DFT results

1. RhVS3 (#33): r2SCAN+rVV10 formation energy -0.88 eV per atom
2. YAl(BO3)2 (#176): r²SCAN formation energy -3.15 eV per atom